Calculated properties

Formula, Space group, System, Method, Result
Ni3Pd3Fe2, "Pm, monoclinic", +0.75% biaxial strain in the (001) plane, LAK, density of states within about 0.2 eV of the Fermi level 0.661 states/eV per atom; spin polarisation near the Fermi level -62.26 %; largest spin moment on one atom 3.097 μB
BiInAgNi3, "P-6m2, hexagonal", -, DFT (LDA), density of states within about 0.2 eV of the Fermi level 0.514 states/eV per atom
Fe5Zn4Si, P4/mmm, -, DFT-r2SCAN, density of states within about 0.2 eV of the Fermi level 0.559 states/eV per atom; spin polarisation near the Fermi level -51.36 %; largest spin moment on one atom 2.672 μB
Te3Se4, C2/m, at 6 GPa, DFT (LDA), density of states within about 0.2 eV of the Fermi level 0.403 states/eV per atom
Zr3S4Te2, "P3m1, trigonal", -, r2SCAN+D3(BJ), density of states within about 0.2 eV of the Fermi level 0.206 states/eV per atom
TaPt2S6, "C2/m, monoclinic", on the lattice of Zr2TaS6, DFT (LDA), density of states within about 0.2 eV of the Fermi level 0.554 states/eV per atom
Sn3Ru2La3, "C2/m, monoclinic", -, DFT-HSE06, density of states within about 0.2 eV of the Fermi level 0.485 states/eV per atom; shear modulus (Hill average) 35.39 GPa; Young's modulus (Hill average) 90.25 GPa; Poisson's ratio (Hill average) 0.275; longitudinal speed of sound in a polycrystal 3.820 km/s; transverse speed of sound in a polycrystal 2.128 km/s
ordered MnAl1.5Ga1.5, "C222, orthorhombic", +1.2% biaxial strain in the (001) plane, DFT-r2SCAN, density of states within about 0.2 eV of the Fermi level 0.391 states/eV per atom; spin polarisation near the Fermi level 22.82 %; largest spin moment on one atom 2.569 μB
CuLi8, "I4/mmm, tetragonal", -, DFT (LDA), density of states within about 0.2 eV of the Fermi level 0.472 states/eV per atom
MoTaS2Te2, "R3m, rhombohedral", -, TASK, density of states within about 0.2 eV of the Fermi level 0.490 states/eV per atom
Ga5NiMn4, "P4/mmm, tetragonal", on the lattice of Mn4NiAl5, v2-sregTM, density of states within about 0.2 eV of the Fermi level 0.452 states/eV per atom; spin polarisation near the Fermi level -20.10 %; largest spin moment on one atom 2.596 μB
W7Ti2, "P-3m1, trigonal", +2.4% uniaxial strain along [1-100], DFT-PBEsol, "density of states within about 0.2 eV of the Fermi level 0.689 states/eV per atom; energy relative to the unstrained cell 5.903 meV/atom; uniaxial stress, positive in tension 5.183 GPa"
RhAl, "C2/m, monoclinic", on the lattice of AlCu, DFT-PBEsol, density of states within about 0.2 eV of the Fermi level 0.514 states/eV per atom
Al3Au4La, "P4/mmm, tetragonal", -, BLYP, density of states within about 0.2 eV of the Fermi level 0.540 states/eV per atom
Zr3Te2, "I4/mmm, tetragonal", +1.5% biaxial strain in the (001) plane, r2SCAN+D3(BJ), "density of states within about 0.2 eV of the Fermi level 0.429 states/eV per atom; energy relative to the unstrained cell 7.214 meV/atom; mean in-plane stress, positive in tension 3.019 GPa"
RuLa5Se4, "I4/m, tetragonal", -, rev-vdW-DF2, density of states within about 0.2 eV of the Fermi level 0.849 states/eV per atom
ZnIn2N, "Cmcm, orthorhombic", +1.5% uniaxial strain along [100], DFT-PBEsol, "density of states within about 0.2 eV of the Fermi level 0.214 states/eV per atom; energy relative to the unstrained cell 1.370 meV/atom; uniaxial stress, positive in tension 1.932 GPa"
Hf2CrIr, P4/mmm, -, DFT-PBEsol, density of states within about 0.2 eV of the Fermi level 0.775 states/eV per atom; mean Fermi velocity 3.180 10⁵ m/s; spin polarisation near the Fermi level -38.01 %; shear modulus (Hill average) 67.26 GPa; Young's modulus (Hill average) 179.8 GPa; elastic constant C11 229.7 GPa
SnAg4La5, "P4/mmm, tetragonal", on the lattice of La5Ag4Al, OFR2, density of states within about 0.2 eV of the Fermi level 1.027 states/eV per atom
Mo3V3Si2, "R32, rhombohedral", -, SCAN, density of states within about 0.2 eV of the Fermi level 0.391 states/eV per atom
L12 SnNi3, -, -, DFT-PBEsol, density of states within about 0.2 eV of the Fermi level 0.696 states/eV per atom; mean Fermi velocity 1.501 10⁵ m/s; shear modulus (Hill average) 88.59 GPa; Young's modulus (Hill average) 229.9 GPa; elastic constant C11 275.2 GPa; elastic constant C12 146.5 GPa
BiSnAu, "C2, monoclinic", -, r2SCAN+D3(BJ), density of states within about 0.2 eV of the Fermi level 0.434 states/eV per atom
Al6MnLa, "P4/mmm, tetragonal", -, DFT-HSE06, density of states within about 0.2 eV of the Fermi level 0.260 states/eV per atom; spin polarisation near the Fermi level -34.29 %; largest spin moment on one atom 3.597 μB
Al3Se4, "R-3m, rhombohedral", -, r2SCAN+D3(BJ), density of states within about 0.2 eV of the Fermi level 0.169 states/eV per atom
Ir2Nb3Zr3, "Pmm2, orthorhombic", +2.25% shear strain between [100] and [001], SOGGA11, density of states within about 0.2 eV of the Fermi level 0.860 states/eV per atom
SrAg3Al2, P6/mmm, -, HLE17, density of states within about 0.2 eV of the Fermi level 0.501 states/eV per atom
ordered Hf0.5Zr0.5ZnGa2, "I4/mmm, tetragonal", +1% biaxial strain in the (110) plane, LAK, density of states within about 0.2 eV of the Fermi level 0.226 states/eV per atom
TlAgO2, "R-3m, rhombohedral", +1.2% biaxial strain in the (11-20) plane, SCAN+rVV10, density of states within about 0.2 eV of the Fermi level 0.229 states/eV per atom; mean Fermi velocity 2.213 10⁵ m/s
BiHfCa2O6, "R3, rhombohedral", +3% uniaxial strain along [1-100], DFT-PBEsol, "density of states within about 0.2 eV of the Fermi level 0.381 states/eV per atom; energy relative to the unstrained cell 6.223 meV/atom; uniaxial stress, positive in tension 4.943 GPa"
Nb6WSi, Pm-3, -, BEEF-vdW, density of states within about 0.2 eV of the Fermi level 0.736 states/eV per atom
ordered HfW0.5Mo0.5Cr, "C2/m, monoclinic", -, OFR2, density of states within about 0.2 eV of the Fermi level 0.541 states/eV per atom
HgInO, "Cmme, orthorhombic", -, r2SCAN+rVV10, density of states within about 0.2 eV of the Fermi level 0.321 states/eV per atom